Computed values

1. Fe2Rh8Zn2Sn3Pb (No. 139): HSE06 (remark: doubtful: it includes the strain energy of another functional's geometry) ΔE_mix vs. P4/mmm FeRh4ZnPb2 and P4/mmm FeRh4ZnSn2 3.184 meV/atom